compound, symmetry, case, method, remark, result, lab value
orthorhombic CdZn3S2Te2, Cmm2, -, r²SCAN, -, volume 25 Å³/atom, -
cubic Pt3Cd, Pm-3m, -, PBEsol, -, formation energy -0.2 eV/atom, -
orthorhombic TiVSi2, Pmmm, -, LDA, -, formation energy -0.5 eV/atom, -
fluorite titania, Fm-3m, -, GW (G0W0@PBE), -, calculated band gap 2.2 eV, TiO2 (phase not stated): band gap = 3.2 eV (pure)
In3Ga3Al2As8, P3m1, +2.4% biaxial strain in the (0001) plane, PBE, -, volume 27 Å³/atom, -
rhombohedral YInAlGaO6, R3, -0.5% isotropic strain within the (0001) plane, r²SCAN, -, volume 11 Å³/atom, -
rhombohedral Cr4S3Se3, R3, +1.6% [0001] uniaxial strain, HSE06, -, calculated band gap 0.7 eV, -
Hf3Ge2, P4/mbm, -2% biaxial strain in the (110) plane, r²SCAN, -, "density of states within about 0.2 eV of the Fermi level 0.598 states/eV per atom; energy relative to the unstrained cell 12.80 meV/atom; mean in-plane stress, positive in tension -5.615 GPa", -
orthorhombic Cs2Pb2Cl5Br, Cmmm, +3% [010]/[100] shear strain, PW91, -, calculated band gap 1.9 eV, -
tetragonal ZnAl2SiO6, I4/m, -, r2SCAN+D3(BJ), -, electron effective mass 0.35 m_e, -
tetragonal PtCu3Al4, P4/mmm, +3% isotropic strain within the (001) plane, PET-MAD-S 1.6 (machine-learned potential), -, volume 14 Å³/atom, -
orthorhombic RhPtO4, Cmmm, -0.75% [010] uniaxial strain, PBEsol, "doubtful: the average over energy may be far from the value at the Fermi level itself, and can even change the other way", density of states within about 0.2 eV of the Fermi level 0.651 states/eV per atom, -
orthorhombic perovskite barium titanium oxide, -, -, LAK, doubtful: it includes the strain energy of another functional's geometry, energy relative to the C2221 structure 3.51 meV/atom, -
tetragonal BaCaTi2O6, P4/mmm, same cell size and shape as BaSrTi2O6, TASK, -, electron effective mass 0.68 m_e, -
Ga2SeS, -, "2D form, strained +2% along both in-plane axes", PET-OMat-S (machine-learned potential), -, lowest optical phonon at the zone centre (negative if imaginary) 61.17 cm⁻¹, -
tetragonal HfSnO4, P-4m2, -, PBEsol, -, calculated band gap 1.9 eV, -
orthorhombic InGaAlSb3, Imm2, -1% [001] uniaxial strain, HSE06@PBE, -, calculated smallest direct gap 0.853 eV, -
hexagonal tungsten mononitride, P-6m2, +0.8% [1-100] uniaxial strain, LDA, without LO-TO splitting, highest zone-center phonon 503 cm-1, -
Sn2ZnSeTe2, P3m1, -, AM05, -, calculated band gap 0.0 eV, -
Hf8Al2C3N3, P-3m1, -, MACE-MPA-0 (machine-learned potential), without LO-TO splitting, highest zone-center phonon 519 cm-1, -
kotulskite (palladium monotelluride), P6_3/mmc, -, MACE-MPA-0 (machine-learned potential), without LO-TO splitting, highest zone-center phonon 136 cm-1, -
rhombohedral Ba2PCl, R-3m, -, PBEsol, doubtful, mean electronic relative permittivity 5.904; long-wavelength refractive index (mean over directions) 2.430, -
orthorhombic InAlPSb, Pmm2, -, PBE, -, volume 28 Å³/atom, -
tetragonal In3P2Sb, I-4m2, at 3 GPa, PBE+D4, -, volume 27 Å³/atom, -
rhombohedral AgYS2, R-3m, same cell size and shape as NaYS2, LDA, -, calculated smallest direct gap 2.090 eV, -
Zn7S4Se3, R3m, +0.75% biaxial strain in the (0001) plane, PBEsol, -, lattice constant a 3.899 Å; lattice constant c 66.30 Å; density 4.696 g/cm³; mean distance to the nearest neighbour 2.356 Å; shortest distance from Se to its first shell of neighbours 2.413 Å; longest distance from Se to its first shell of neighbours 2.448 Å, -
BP, Fm-3m, -, BLYP, doubtful: it includes the strain energy of another functional's geometry, formation energy 0.9 eV/atom, "BP (cubic, F-43m): formation enthalpy = -115.5 kJ/mol, or -0.5985 eV/atom (298 K)"
orthorhombic Sn5Ge3O8, Imm2, "(001)-plane biaxial strain: +2.25%, cell clamped out of plane", r2SCAN+rVV10, -, electron effective mass 0.28 m_e, -
tetragonal Mn6InZnN2, P4/mmm, same cell size and shape as Mn6AgZnN2, LDA, -, density of states within about 0.2 eV of the Fermi level 0.937 states/eV per atom; spin polarisation near the Fermi level -13.79 %, -
hexagonal Pt2Ge, P6_3/mmc, at 1.5 GPa, PBE, -, density of states within about 0.2 eV of the Fermi level 0.533 states/eV per atom, -
trigonal GaAl2PAs2, P3m1, +0.75% isotropic strain within the (0001) plane, rSCAN, -, "energy relative to the unstrained cell 1.345 meV/atom; mean in-plane stress, positive in tension 1.334 GPa", -
monoclinic rubidium dichromate (Rb2Cr2O7), C2/c, -3% [010] uniaxial strain, PW91, -, calculated band gap 2.8 eV, -